Calculated properties

At the SevenNet-l3i5 (machine-learned potential) level, V4Fe4Ir5 (I4/m) shows a G$_{VRH}$ of 69.27 GPa, a polycrystalline Young's modulus (Hill) of 189.5 GPa, an elastic constant C$_{11}$ of 292.6 GPa, an elastic constant C$_{12}$ of 231.0 GPa, an elastic constant C$_{13}$ of 217.0 GPa and an elastic constant C$_{33}$ of 254.1 GPa.
At the r²SCAN level, neutral v$_\text{O}$ in LiVO$_2$ (I4$_1$/amd) (32-site supercell, all Δμ = 0 relative to the elemental phases) shows a ΔE$_f$ of 5.8 eV.
At the r²SCAN level, a neutral Ge-on-Sn antisite (next to 1 Ge and 3 Sn) in Sn3Ge7Si2 (P3m1) (36-atom cell) (remark: doubtful) shows a density of states within about 0.4 eV of the Fermi energy of 0.113 states/eV per atom.
According to MACE-MPA-0 (machine-learned potential), MnNiSn$_4$ (I422) has a mixing energy relative to NiSn$_2$ and MnSn$_2$ in the I4/mcm structure of 12.44 meV/atom.
At the HSE level, the (110) surface of CaSc4Pd5 (P4/mmm) (7.0 Å film) (remark: doubtful: it includes the strain energy of another functional's geometry) shows a surface formation energy of 1.1 J m⁻².
At the r2SCAN+D3(BJ)-ATM level, N$_\text{O}$ in Na$_2$LaO$_6$I (R$\bar{3}$) (1 in every 18 substituted) shows a net μ$_{spin}$ per cell of 1 Bohr magnetons and a largest atomic spin magnetic moment of 0.692 Bohr magnetons.
According to GGA-PBEsol, the (010) face of Y$_2$ZnSn (P2$_1$/m) (d$_{slab}$ = 6.3 Å) has a vacuum work function of 3.5 eV.
According to r²SCAN, C$_\text{N}$ in ScZr$_4$N$_4$ (I4/m) (1 in every 16 substituted) has a cell length a of 7.280 Å, a lattice parameter c of 4.578 Å, an average nearest-neighbor distance at the 6-coordinate dopant site of 2.284 Å and a volumetric strain based on volume per atom of 0.574 %.
According to r2SCAN+rVV10, neutral V$_\text{In}$ (site 6 of 7) in In$_7$GaTe$_2$Se$_6$ (P3m1) (48-site supercell, all Δμ = 0 relative to the elemental phases) has a ΔE$_f$ of 2.8 eV.
At the PET-OMat-S (machine-learned potential) level, the (10-11) surface of BaZn2Bi2 (P-3m1) (7.2 Å film) shows a surface formation energy of 0.2 J m⁻².
At the MACE-MPA-0 (machine-learned potential) level, Sn$_3$TeO$_4$Br$_2$ (Amm2) (remark: doubtful: it relaxed to a cell whose proportions differ from the given one's by over 8%) shows a G$_{VRH}$ of 18.36 GPa, a polycrystalline Young's modulus (Hill) of 46.83 GPa, a largest normal-mode wavenumber at the simulation cell's Brillouin-zone center of 491.4 cm^-1, a ν$_H$ of 0.276, a v$_L$ (polycrystal) of 3.278 km s⁻¹ and a polycrystalline transverse sound velocity of 1.824 km s⁻¹.
At the LDA level, K$_4$I$_3$Cl (Pm$\bar{3}$m) shows an average high-frequency dielectric constant of 2.953, a directionally averaged long-wavelength refractive index of 1.718 and a signed birefringence (n$_ε$ − n$_ω$) of 0.000.
According to r2SCAN+rVV10, MgInVCl$_6$ (P312) has a density of states within about 0.2 eV of the Fermi energy of 0.344 states/eV per atom and an electron spin polarization in an energy window around E$_F$ of 71.72 %.
According to LDA, Sb$_\text{S}$ in 3R β-CuCNS (1 in every 8 substituted) (remark: doubtful: it includes the strain energy of another functional's geometry) has a ΔE$_{sub}$ of 2.2 eV.
According to HISS, neutral v$_\text{V}$ (7-fold site) in V$_3$O$_7$ (Pmmn) (supercell of 40 atoms) (remark: doubtful) has a calculated max. energy gap near E$_F$ of 1.877 eV.
At the r²SCAN level, neutral V$_\text{Si}$ (site 1 of 8) in SiGe (R3m) (48-site supercell, μ_Si at the Si-rich limit) (remark: doubtful) shows a ΔE$_f$ of 2.8 eV.
At the GGA-PBEsol level, Ta2CN (P-6m2) shows an enthalpy of formation of -0.8 eV per atom.
According to r²SCAN, Au$_\text{Zn}$ in MgHfZn$_2$ (Fm$\bar{3}$m) (1 in every 16 substituted) has a ΔE$_{sub}$ of -1.0 eV.
At the LDA level, TaVSi (P-62m) (remark: doubtful: it includes the strain energy of another functional's geometry) shows an enthalpy of formation of -0.6 eV per atom.
At the AM05 level, the (11$\bar{2}$0) face of ScIn$_2$N$_3$ (P3m1) (d$_{slab}$ = 3.5 Å) (remark: doubtful: it includes the strain energy of another functional's geometry) shows a surface formation energy of 1.3 J m⁻².
According to PBEsol+D3(BJ), neutral S$_\text{Sn}$ in Cu$_2$ZnSnS$_4$ (P$\bar{4}$2c) (32-site supercell, all Δμ = 0 relative to the elemental phases) (remark: doubtful: it includes the strain energy of another functional's geometry) has a ΔE$_f$ of 3.0 eV.
At the PET-OMAD-S (machine-learned potential) level, the (110) surface of Hf4RuZn3 (P4/mmm) (6.9 Å film) shows a surface formation energy of 1.9 J m⁻².
According to r²SCAN, Fe substituting for Cu in Hf3Cu2Zn3 (P-62m) (1 in 6) has a cell length a of 6.577 Å, a lattice parameter c of 3.547 Å, an average nearest-neighbor distance at the 9-coordinate dopant site of 2.587 Å and a volumetric strain based on volume per atom of -0.376 %.
At the r²SCAN level, the (0001) surface of Ni2CuSn4 (R-3m) (8.6 Å film) shows a density of states within about 0.2 eV of the Fermi energy of 0.654 states/eV per atom.